First-principles data

bcc elemental tantalum was studied in GGA-PBE (remark: doubtful: it includes the strain energy of another functional's geometry), where its energy relative to the P42/mnm structure equals -3.14 meV/atom.